First-principles data

compound; symmetry; system; functional; remark; E_surf [J/m2]
LaZnAl intermetallic; C2/m; (110) slab, 3.9 Å film; PBEsol; -; 1.4
SnSi3C2Ge2; Fmm2; (110) surface, 12.3 Å film; BEEF-vdW; doubtful: it includes the strain energy of another functional's geometry; 0.8
FeRh2Al3; P4/mmm; (110) surface, 8.3 Å film; SevenNet-0 (machine-learned potential); -; 1.8
(11-20) SnZr4C2Se surface; P-6m2; 6.8 Å film; r2SCAN; -; 2.0
(110) ordered Mg0.5Zn0.5Ag surface; Fm-3m; 4.5 Å film; MACE-MPA-0 (machine-learned potential); -; 0.7
Sc3IrRh2Sn3 intermetallic; P-62m; (10-10) slab, 12.8 Å film; PET-OMAD-S (machine-learned potential); -; 1.5
PdNi2 intermetallic; P-3m1; (10-11) slab, 8.8 Å film; r²SCAN+rVV10; doubtful: it includes the strain energy of another functional's geometry; 2.3
KBaSb; F-43m; (110) surface, 14.4 Å film; PET-MAD-S 1.6 (machine-learned potential); -; 0.4
HfMoN2; Pnma; (100) surface, 13.6 Å film; BLYP; doubtful: it includes the strain energy of another functional's geometry; 2.5
europium hydride (EuH2); Pnma; (001) slab, 10.4 Å film; PBEsol; -; 0.9
cesium barium tin sulfide (Cs2BaSn2S4); C2/m; (010) slab, 4.1 Å film; r²SCAN+SOC; doubtful: it includes the strain energy of another functional's geometry; 0.2
FePt2 intermetallic; P-62m; (10-10) slab, 19.1 Å film; PET-OMat-S (machine-learned potential); -; 1.8
calcium zinc silicide (Ca3Zn2Si4); C2/m; (010) slab, 4.1 Å film; r²SCAN+rVV10; -; 1.2
Cs2SrSn2S4; C2/m; (110) surface, 7.9 Å film; LDA; -; 0.4
hafnium niobium aluminum carbide (Hf3NbAl2C2); P3m1; (11-20) slab, 4.8 Å film; MACE-MPA-0 (machine-learned potential); -; 2.1
ZrNbSn intermetallic; I4/mmm; (001) slab, 15.4 Å film; r2SCAN; -; 1.3
Ti4WMn5 intermetallic; P4/mmm; (110) slab, 8.3 Å film; r2SCAN; doubtful: it includes the strain energy of another functional's geometry; 2.4
(110) double perovskite WCaBa2O6 surface; Fm-3m; 8.9 Å film; r2SCAN; -; 1.1
In3SbTe2; Immm; (100) surface, 4.3 Å film; PBEsol; -; 0.4
Zr6FeCo5 intermetallic; Cmmm; (010) slab, 6.7 Å film; HISS; doubtful: it includes the strain energy of another functional's geometry; 2.2
Hf2ZrNi intermetallic; P4/mmm; (110) slab, 8.9 Å film; HSE12; doubtful: it includes the strain energy of another functional's geometry; 1.6
zirconium titanium nitride (Zr2TiN); Immm; (010) slab, 6.1 Å film; PBEsol; -; 2.0
calcium lanthanum palladium germanide (CaLaPd4Ge2); P-6m2; (11-20) slab, 4.3 Å film; r2SCAN; -; 1.0
CoCu5Al4; C2/m; (010) surface, 5.9 Å film; PBEsol; -; 1.6